Computed values

HSE06 hybrid DFT gives a neutral Ga-on-As antisite (site 1 of 3) in Ga5Al3P5As3 [Pm] (32-atom cell) a calculated HOMO-LUMO energy gap ΔE_HL of 0.000 eV and a maximum atom-resolved spin moment of 0.000 μB.
HSE06 hybrid DFT gives In substituting for Tl in TlSbP2S6 [P21] (1 in 4) a ΔE_sub of 0.46 eV.
MACE-MPA-0 (machine-learned potential) gives SrLa2 [No. 139] (remark: without LO-TO splitting) a highest optical phonon frequency at Γ of 101 cm^-1.
GGA-PBEsol predicts that the (11-20) surface of Sc3HfPd4 [No. 166] (6.9 Å film) has a density of states within about 0.2 eV of the Fermi energy of 0.681 states/eV per atom.
HSE06 hybrid DFT gives Ca6SeTe4S [No. 12] a calculated E_gap of 2.33 eV.
GGA-PBEsol gives the (11-20) surface of Li4SrAs2 [No. 166] (6.6 Å film) an E_vac − E_CBM of 3.36 eV.
r2SCAN meta-GGA gives a neutral hafnium vacancy defect (site 1 of 2) in Hf4CuGaC2 [No. 187] (32-atom cell) a density of states within about 0.4 eV of the Fermi energy of 0.518 states/eV per atom.
GGA-PBEsol gives a calcium substitutional on magnesium (site 2 of 3) in SrMg9Y2 [No. 12] (1 in 27) a ΔE_sub of 0.44 eV.